With revPBE0, we obtain for an Al_In center (site 3 of 3) in ordered In0.875Ga0.125As (space group I-4m2) (site fraction 1/14) a computed largest eigenvalue gap in the neighborhood of the Fermi level of 1.158 eV and a computed HOMO-LUMO energy gap ΔEHL of 1.158 eV. Calculations on a Zr_Sb center in famatinite-type Cu3SbSe4 (site fraction 1/4) with r²SCAN yield a density of states within about 0.4 eV of the Fermi energy of 0.402 states/eV per atom.